{"formula": "indium(III) antimonide-I", "case": "Se_Sb, 1 in 16", "xc": "GGA-PBEsol", "remark": "doubtful", "substitution energy [eV]": -0.51}
{"formula": "Mg3Sc", "sg": "Pm-3m", "case": "Cd substituting for Mg, 1 in 24", "xc": "GGA-PBE", "remark": "doubtful: it includes the strain energy of another functional's geometry", "substitution energy [eV]": -0.22}
{"formula": "ordered W0.5Mo0.5SSe", "sg": "P3m1, No. 156", "case": "Ta_W, 1 in 4", "xc": "rVV10", "remark": "doubtful: it includes the strain energy of another functional's geometry", "substitution energy [eV]": -0.74}
{"formula": "PbSn2O3", "sg": "P21/m", "case": "Au substituting for Sn (site 2 of 2), 1 in 8", "xc": "PBE+D3(BJ)", "substitution energy [eV]": 2.90}
{"formula": "BiSb3Te6", "case": "Cl_Te (site 2 of 6) in a sheet, 1 in 12", "xc": "GGA-PBE", "substitution energy [eV]": -0.24}
{"formula": "ordered Sn0.2Si0.8C", "sg": "R3m, No. 160", "case": "Ga_Si (site 4 of 4), 1 in 16", "xc": "PET-OMat-S (machine-learned potential)", "substitution energy [eV]": 1.89}
{"formula": "Hf5C2N3", "sg": "C2/m, No. 12", "case": "B_C, 1 in 6", "xc": "GGA-PBEsol", "substitution energy [eV]": 1.07}
{"formula": "stishovite (silicon dioxide)", "case": "Ag_Si, 1 in 8", "xc": "GGA-PBE", "substitution energy [eV]": 10.35}
{"formula": "AlCl3", "case": "Cd substituting for Al in a sheet, 1 in 8", "xc": "DFT-LDA", "remark": "doubtful: it includes the strain energy of another functional's geometry", "substitution energy [eV]": 4.34}
{"formula": "damiaoite (PtIn2)", "case": "Sn_In, 1 in 16", "xc": "r²SCAN", "substitution energy [eV]": 0.11}
{"formula": "Pb2SnSe2Te", "sg": "C2/m, No. 12", "case": "Ga_Sn, 1 in 5", "xc": "AM05", "remark": "doubtful: it includes the strain energy of another functional's geometry", "substitution energy [eV]": 0.52}
{"formula": "MoNbTe4", "sg": "P-6m2", "case": "Fe substituting for Mo, 1 in 4", "xc": "r²SCAN", "remark": "doubtful: it includes the strain energy of another functional's geometry", "substitution energy [eV]": 1.58}
{"formula": "CoAl3", "sg": "Pm-3m", "case": "Ga substituting for Al, 1 in 24", "xc": "GGA-PBE", "remark": "doubtful: it includes the strain energy of another functional's geometry", "substitution energy [eV]": 0.32}
{"formula": "ordered Sn0.5Si1.5GeC", "sg": "P3m1, No. 156", "case": "In_Sn, 1 in 4", "xc": "RPBE", "remark": "doubtful: it includes the strain energy of another functional's geometry", "substitution energy [eV]": -0.28}
{"formula": "ordered Mg0.75Zn0.25O", "sg": "R-3m, No. 166", "case": "N_O (next to 6 Mg), 1 in 36", "xc": "GGA-PBE", "substitution energy [eV]": 5.87}
{"formula": "RuCo3GeSi3", "sg": "R3", "case": "Pd substituting for Ru, 1 in 4", "xc": "SevenNet-l3i5 (machine-learned potential)", "substitution energy [eV]": 0.30}
{"formula": "ordered TiPtGe0.75Si0.25", "sg": "Amm2, No. 38", "case": "Hf_Ti (site 2 of 3), 1 in 8", "xc": "optB88-vdW", "remark": "doubtful: it includes the strain energy of another functional's geometry", "substitution energy [eV]": -0.16}
{"formula": "ordered Zn0.5Hg0.5S0.5Te0.5", "sg": "Pmm2, No. 25", "case": "As_Te, 1 in 8", "xc": "MACE-MPA-0+D3(BJ) (machine-learned potential)", "substitution energy [eV]": 0.46}
{"formula": "LiPd7", "sg": "Fm-3m, No. 225", "case": "Mg_Li, 1 in 4", "xc": "r²SCAN", "remark": "doubtful", "substitution energy [eV]": -0.81}
{"formula": "Sc2InN3", "sg": "P-3m1", "case": "Al substituting for In, 1 in 6", "xc": "GGA-PBE", "substitution energy [eV]": -2.39}
{"formula": "disilicon dinitride oxide", "sg": "Cmc2_1, No. 36", "case": "Cl_O, 1 in 6", "xc": "GGA-PBE", "remark": "doubtful: it includes the strain energy of another functional's geometry", "substitution energy [eV]": 6.29}
{"formula": "silicon carbide", "sg": "P3m1, No. 156", "case": "B_C (site 2 of 5), 1 in 20", "xc": "PET-OMAD-S+D3(BJ) (machine-learned potential)", "substitution energy [eV]": 2.06}
{"formula": "ordered Sn0.5Ge0.5", "sg": "P3m1, No. 156", "case": "Pb_Ge (site 1 of 3), 1 in 12", "xc": "GGA-PBEsol", "substitution energy [eV]": 0.53}
{"formula": "ordered Ge0.625Si0.375", "sg": "R3m, No. 160", "case": "Mn_Si (site 1 of 3), 1 in 12", "xc": "PET-OMat-S (machine-learned potential)", "substitution energy [eV]": 1.69}
{"formula": "Si3CGe2", "sg": "P3m1", "case": "P substituting for C, under +2.25% of biaxial strain in the (0001) plane (on the ordered crystal's own axes), 1 in 4", "xc": "GGA-PBEsol", "substitution energy [eV]": -2.73}
{"formula": "CuBiSCl2", "sg": "Cmcm, No. 63", "case": "Se_S, 1 in 6", "xc": "PBEsol+D3(BJ)", "remark": "doubtful: it includes the strain energy of another functional's geometry", "substitution energy [eV]": 0.42}
{"formula": "Co2AlSi2", "sg": "P-3m1, No. 164", "case": "Ga_Al, 1 in 6", "xc": "PET-OMat-S (machine-learned potential)", "substitution energy [eV]": 0.61}
{"formula": "In2Ga5P5As2", "sg": "Cm, No. 8", "case": "S_As (site 2 of 2), 1 in 6", "xc": "GGA-PBE", "remark": "doubtful", "substitution energy [eV]": 0.27}
{"formula": "GeSi2", "sg": "P-3m1, No. 164", "case": "P_Ge, under +1% of biaxial strain in the (0001) plane ({111} on the underlying cubic axes), 1 in 8", "xc": "r²SCAN", "remark": "doubtful: it includes the strain energy of another functional's geometry", "substitution energy [eV]": 0.50}
{"formula": "Nb2AlC MAX phase", "case": "Zn_Al, 1 in 8", "xc": "r²SCAN", "substitution energy [eV]": 0.70}
{"formula": "fluorite-type nickel disilicide", "case": "Au_Ni, 1 in 8", "xc": "PET-OMat-S (machine-learned potential)", "substitution energy [eV]": 2.34}
{"formula": "CaPd2Ge2", "sg": "I4/mmm, No. 139", "case": "Sr_Ca, 1 in 5", "xc": "r²SCAN", "substitution energy [eV]": 0.04}